DFT results

Task: estimate the r2SCAN+rVV10 result for the band of the C-C stretch of CH bonded to two C and Ru (mixed with the bend of CH bonded to two C and Ru; scissor of CH2 bonded to C and Ru; one mode per cell) at the reacting site after the step O-H* + Ru(EtCp)(dmpd) → O-Ru(dmpd)* + EtCpH (dmpd = 2,4-dimethylpentadienyl) on α-cristobalite SiO2(101) with 4.9 single silanols per nm² (1.6 nm² cell) (remark: the product may have lower forms).
Answer: average interatomic distance in the bonds that stretch 1.430 Å, longitudinal interatomic force constant (Cartesian IFC) of the bond 27.5 eV/Å² and contribution of the assigned motion to the band 33 %